C15 MgZn2 (Fd-3m), Ag substituting for Zn, 1 in 16 | r2SCAN+rVV10 (remark: doubtful: the k-mesh, or the interpolation on it, may be too coarse) | mean density of states in a window of roughly ±0.4 eV centred on E_F 0.264 states/eV per atom
Cd5SSe2Te2 (No. 160), (11-20)-oriented surface, thickness t = 4.5 Å | PBE+D3 | electron affinity (EA) 3.47 eV
HfSiC2 (No. 160) | DFT-PBE | calculated E_gap 1.26 eV
InScN2 (No. 8), Ge dopant on a N site (site 2 of 6), 1 out of 18 | DFT-PBEsol | lattice parameter a 12.70 Å | unit cell dimension b 3.547 Å | c-axis lattice parameter 8.331 Å | average bond length at the dopant site (4 nearest neighbors) 2.524 Å | change in cell volume per atom 3.535 %
SnSiGe2 (No. 25) | DFT-PBE | mean density of states in a window of roughly ±0.4 eV centred on E_F 0.059 states/eV per atom | alloy formation enthalpy from the Pmma parent compounds SnGe and SiGe 46.00 meV atom⁻¹
Sb4S3Te3 (No. 8) | PBE+D3(BJ) | average layer spacing d_avg 9.596 Å
Fe2P-type Pt2Ge, (10-10)-oriented surface, thickness t = 5.9 Å | DFT-PBE | vacuum work function 4.98 eV
Ti2GeNiSi2 (No. 5) | BLYP | calculated E_gap 0.00 eV
In3NPAs (P3m1), neutral N vacancy, 24-atom cell | DFT-r2SCAN | mean density of states in a window of roughly ±0.4 eV centred on E_F 0.167 states/eV per atom
Co3Pd2, film with its surfaces parallel to the (001) planes, film thickness ~8 Å, {210}-oriented with respect to the parent cubic axes | DFT-PBEsol | net magnetization 1.24 μB/atom
BaPtZnGa (R3m), (11-20) surface, 4.4 Å film | DFT (LDA) (remark: doubtful: it includes the strain energy of another functional's geometry) | E_surf 1.12 J/m²
MgZr3 (No. 221), (111)-oriented surface, thickness t = 5.1 Å | DFT-PBEsol | vacuum work function 4.02 eV
K4ZnCSe (No. 160), (11-20)-oriented surface, thickness t = 13.8 Å | DFT-PBE (remark: doubtful) | mean density of states in a window of roughly ±0.2 eV centred on E_F 0.221 states/eV per atom
BaPbSr2Hf4O12 (No. 139) | MACE-MPA-0 (machine-learned potential) | ΔE_f -3.32 eV/atom
pyrite-type iridium oxide, (001)-oriented surface, thickness t = 4.9 Å | DFT-PBE | vacuum work function 5.49 eV
2H-silicon carbide (No. 186), neutral C-site vacancy, 36 atoms per supercell | DFT-r2SCAN | largest on-site spin moment 0.207 μ_B